First-principles data

When Tl3In3Al2S8 [Cc] is calculated with r2SCAN+rVV10, the enthalpy of formation is -0.8 eV/atom.